O-vacancy defect near the interface of an amorphous Al₂O₃ film on amorphous In₃GaZn₂O₈ (distance to interface 1 = 4.2 Å, in a-Al₂O₃, Al coordination number 3) was studied in HSE06 (remark: one site in one model; one charge is only metastable; not converged with the cell's size; a lower structure may be missing; this method missed its lab check), where its (+2/0) charge transition level above the a-Al₂O₃ VBM equals 3.87 eV and its separation between the amorphous Al₂O₃ conduction-band edge and the +2/0 trap level, EC − Et equals 1.57 eV. Within HSE06, an O vacancy near the interface of amorphous Al2O3 on β-Ga2O3(-201) (3.4 Å into the amorphous Al2O3 from interface 2, at a site bonded to 3 Al) (remark: one site in one model; one charge is only metastable; a nearby site is lower; a lower state of another sort isn't counted; a lower structure may be missing; this method missed its lab check) is found to have a (+2/0) charge transition level above the a-Al₂O₃ VBM of 3.52 eV and a separation between the amorphous Al₂O₃ conduction-band edge and the +2/0 trap level, EC − Et of 1.92 eV.